DFT results

| compound | symmetry | case | functional | substitution energy [eV] |
|---|---|---|---|---|
| Al7La2Mg | P-4m2 | aluminum-site lead (Pb_Al) (site 2 of 5), 1 of 28 replaced | r2SCAN+SOC | 0.95 |